Computed values

formula	case	theory	remark	lower limit of log10 of the uptake rate on TiN(100) over that on HfO2 (150 °C)	lower limit of log10 of the uptake rate on TiN(100) over that on HfO2 (250 °C)	lower limit of log10 of the uptake rate on TiN(100) over that on HfO2 (350 °C)	upper limit of log10 of the uptake rate on TiN(100) over that on HfO2 (150 °C)	upper limit of log10 of the uptake rate on TiN(100) over that on HfO2 (250 °C)	upper limit of log10 of the uptake rate on TiN(100) over that on HfO2 (350 °C)
TiN(100) (bare) versus OH-terminated a-HfO2 at 6.7 per nm²	initial uptake of tris(cyclopentadienyl)lanthanum with no inhibitor, under 10 Pa of precursor	transition-state theory on r2SCAN+rVV10 (no better than guessing on published processes)	this method missed its lab check on sticking probabilities; first steps on ideal surfaces, not a film's selectivity; one patch of a glass that a learned potential made; the limits are for a further step that takes 1 s or no time; this approach missed its lab check on selectivity; uptake on TiN(100) may be too high	-2.3	-2.8	-3.1	0.0	0.0	0.0